Simulation summary

HfMo₂N₃ [C2/m], +0.8% strain applied along the [010] axis; PET-OMat-S (machine-learned potential); volume 11 Å³/atom
ordered Mg₀.₅Cd₀.₅SnO₂ [Pm], pressure: 4 GPa; PBE+D3(BJ); calculated smallest direct gap 1.124 eV